Relaxed structures from a DFT study of ClF3 adsorbed on a free monolayer of h-BN

They can include metastable forms and reference structures, such as a clean host or a free molecule. Learned potentials proposed many of the starting structures, and made any amorphous part.

A slab (B25ClF3N25), relaxed in r2SCAN+rVV10 with the first atom held:
54
Lattice="12.5026 0 0 -6.2513 10.8276 0 0 0 21" pbc="T T F"
B 0 1.444 5.028
N 1.25 0.725 5.021
N 3.751 0.726 5.015
N 6.252 0.726 5.01
N 8.752 0.725 5.007
N 11.252 0.725 5.021
B 2.501 1.447 5.017
B 5.002 1.448 5.011
B 7.502 1.448 5.009
B 10.002 1.445 5.013
N 0 2.89 5.034
N 2.5 2.891 5.01
N 5.001 2.891 5.002
N 7.503 2.892 5.003
N 10.003 2.89 5.008
B -1.252 3.599 5.046
B 1.252 3.613 5.017
B 3.751 3.613 5.002
B 6.252 3.613 5
B 8.751 3.613 5.009
N 1.25 5.056 4.994
N 3.751 5.057 4.992
N 6.251 5.057 4.99
N 8.752 5.058 4.986
B -2.513 5.784 5.035
B 0.012 5.785 5.041
B 2.502 5.779 4.995
B 5.001 5.779 4.993
B 7.499 5.779 4.991
N -2.502 7.222 5.023
N 0 7.222 5.009
N 2.5 7.222 4.996
N 5.001 7.222 4.995
N 7.501 7.222 4.999
B -3.754 7.946 5.011
B -1.25 7.945 5.021
B 1.252 7.945 5.006
B 3.751 7.944 5
B 6.25 7.944 5.002
N -3.751 9.388 5.013
N -1.25 9.387 5.017
N 1.25 9.387 5.007
N 3.75 9.387 5.005
N 6.251 9.387 5.01
B -5.002 10.109 5.016
B -2.501 10.11 5.017
B 0.001 10.11 5.013
B 2.501 10.109 5.008
B 5 10.108 5.014
N -1.251 5.056 5.119
F 9.632 4.278 7.845
Cl -1.299 5.021 7.813
F 0.274 5.763 7.876
F -1.308 5.011 9.457

A slab (B25ClF3N25), relaxed in r2SCAN+rVV10 with the first atom held:
54
Lattice="12.5026 0 0 -6.2513 10.8276 0 0 0 21" pbc="T T F"
B 0 1.444 5.028
N 3.763 0.717 5.024
N 6.264 0.717 5.033
N 8.764 0.717 5.021
N 11.264 0.718 4.992
B 2.524 1.446 5.05
B 5.015 1.44 5.03
B 7.514 1.439 5.03
B 10.012 1.439 5.01
N 0.011 2.882 5.019
N 2.513 2.882 5.01
N 5.013 2.882 5.028
N 7.514 2.882 5.031
N 10.014 2.883 5.019
B -1.241 3.606 5.022
B 1.263 3.606 5.024
B 3.765 3.605 5.025
B 6.263 3.604 5.034
B 8.763 3.604 5.03
N -1.238 5.048 5.032
N 1.262 5.047 5.033
N 3.763 5.048 5.031
N 6.263 5.048 5.035
N 8.764 5.048 5.037
B -2.489 5.769 5.038
B 0.012 5.77 5.038
B 2.514 5.77 5.036
B 5.013 5.769 5.034
B 7.513 5.768 5.038
N -2.488 7.213 5.042
N 0.012 7.213 5.044
N 2.513 7.213 5.04
N 5.013 7.213 5.03
N 7.514 7.213 5.036
B -3.739 7.932 5.042
B -1.238 7.935 5.045
B 1.263 7.935 5.043
B 3.764 7.935 5.035
B 6.263 7.933 5.026
N -3.739 9.378 5.047
N -1.239 9.379 5.044
N 1.263 9.379 5.039
N 3.764 9.38 5.027
N 6.265 9.378 5.01
B -4.99 10.087 5.05
B -2.487 10.101 5.042
B 0.013 10.101 5.04
B 2.513 10.101 5.031
B 5.013 10.1 5.019
N 1.261 0.717 5.115
Cl 1.183 0.72 7.813
F 5.939 10.661 7.843
F 2.679 1.606 7.88
F 1.155 0.736 9.456

A slab (B25ClF3N25), relaxed in r2SCAN+rVV10 with the first atom held:
54
Lattice="12.5026 0 0 -6.2513 10.8276 0 0 0 21" pbc="T T F"
B 0 1.444 5.028
N 1.248 0.722 5.02
N 3.75 0.722 5.003
N 6.251 0.723 4.992
N 8.752 0.721 4.983
N 11.251 0.721 5.029
B 2.5 1.444 5.01
B 5 1.444 4.997
B 7.5 1.443 4.998
B 9.999 1.43 5.035
N -0.002 2.888 5.011
N 2.499 2.888 5.001
N 4.999 2.888 4.99
N 7.5 2.889 4.987
B -1.24 3.617 5.04
B 1.25 3.611 5.004
B 3.749 3.61 4.995
B 6.247 3.61 4.99
B 8.738 3.615 5.029
N -1.252 5.053 4.99
N 1.249 5.053 4.991
N 3.749 5.053 4.99
N 6.249 5.053 4.992
N 8.749 5.053 5.011
B -2.501 5.776 5.003
B 0 5.776 4.99
B 2.499 5.775 4.99
B 4.998 5.775 4.992
B 7.497 5.777 4.999
N -2.502 7.218 4.996
N -0.001 7.218 4.985
N 2.499 7.218 4.986
N 4.999 7.218 4.993
N 7.5 7.219 4.997
B -3.752 7.941 5.001
B -1.251 7.941 4.993
B 1.249 7.94 4.986
B 3.749 7.939 4.992
B 6.249 7.94 5
N -3.752 9.384 5.005
N -1.251 9.384 4.993
N 1.249 9.384 4.983
N 3.749 9.383 4.995
N 6.25 9.384 5.007
B -5.002 10.106 5.013
B -2.501 10.106 5.002
B -0.001 10.106 4.992
B 2.499 10.104 4.987
B 5 10.103 5.01
N 9.999 2.887 5.114
F 8.469 1.925 7.831
Cl 9.933 2.863 7.804
F -1.106 3.801 7.87
F 9.915 2.86 9.447

A slab (B25ClF3N25), relaxed in r2SCAN+rVV10 with the first atom held:
54
Lattice="12.5026 0 0 -6.2513 10.8276 0 0 0 21" pbc="T T F"
B 0 1.444 5.028
N 3.75 0.719 4.876
N 6.253 0.717 4.894
B 2.497 1.441 4.927
B 4.998 1.44 4.886
N 4.999 2.888 4.889
B 3.748 3.608 4.935
B 6.254 3.607 4.944
N 3.747 5.048 4.947
N -2.504 7.218 4.949
N -3.751 9.38 4.924
N -1.253 9.381 4.931
B -2.502 10.1 4.903
B -0.001 10.101 4.937
N 1.249 0.719 4.967
N 8.751 0.715 5.016
N 11.251 0.714 5.035
B 7.503 1.445 4.957
N 2.499 2.883 4.955
N 7.493 2.88 5.007
N 6.246 5.053 4.983
B 2.49 5.756 5.044
B 4.998 5.766 4.969
B 7.494 5.779 5.04
N 4.995 7.214 4.986
N 7.496 7.218 4.972
B -3.747 7.935 4.952
B -1.253 7.937 5.023
B 3.742 7.933 5.017
B 6.245 7.936 4.967
N 1.246 9.38 4.962
N 3.746 9.379 5.007
N 6.248 9.38 4.958
B -5.006 10.1 4.952
B 2.493 10.105 4.995
B 4.997 10.099 4.996
B 10.002 1.434 5.092
N 0.001 2.88 5.055
B -1.256 3.591 5.126
B 1.251 3.606 5.063
N 8.745 5.065 5.126
B -2.516 5.777 5.071
N 2.492 7.212 5.055
B 1.23 7.937 5.055
N 10.01 2.872 5.176
N -1.272 5.041 5.216
N 1.258 5.038 5.165
N -0.01 7.23 5.172
B 8.718 3.597 5.576
B 0.009 5.775 5.632
F 8.622 3.578 6.987
F 0.042 5.756 7.082
Cl -1.943 6.403 8.171
F -3.374 6.889 8.86

A slab (B25ClF3N25, net moment 2 μB), relaxed in r2SCAN+rVV10 with the first atom held:
54
Lattice="12.5026 0 0 -6.2513 10.8276 0 0 0 21" pbc="T T F"
B 0 1.444 5.028
N 3.748 0.724 4.915
N 6.25 0.724 4.937
B 2.502 1.448 4.946
B 5 1.446 4.933
N -1.251 9.386 4.92
B -2.498 10.11 4.927
B -0.001 10.112 4.946
N 1.247 0.725 4.966
N 11.252 0.721 5.029
B 7.492 1.46 5.048
N 2.5 2.89 4.966
N 4.999 2.889 4.95
B 3.754 3.61 4.976
N 3.75 5.056 5.008
B 5.001 5.777 5.03
N -2.5 7.221 5.043
N 5 7.222 5.021
N 7.498 7.224 5.023
B -3.755 7.945 5.01
B -1.243 7.947 5.025
B 1.249 7.946 5.046
B 3.748 7.942 5.031
B 6.245 7.944 5.006
N -3.753 9.384 4.953
N 1.25 9.386 4.974
N 3.75 9.386 5.013
N 6.249 9.386 4.982
B -5.006 10.107 4.965
B 2.499 10.11 5.015
B 4.999 10.103 5.006
N 8.752 0.722 5.06
B 10 1.431 5.098
N 0.001 2.891 5.08
B 1.257 3.62 5.073
B 6.258 3.598 5.054
N 6.249 5.058 5.069
B 2.5 5.773 5.08
B 7.488 5.784 5.099
N -0.002 7.23 5.124
N 2.5 7.222 5.064
N 7.487 2.882 5.15
N 10.012 2.879 5.204
B -1.251 3.603 5.17
N 1.259 5.049 5.183
N 8.746 5.071 5.203
B -2.513 5.781 5.156
N -1.267 5.047 5.261
B 0.017 5.796 5.634
B 8.723 3.598 5.657
F 8.748 3.604 7.07
F 0.035 5.845 7.087
Cl -0.608 7.859 8.15
F -1.076 9.287 8.861
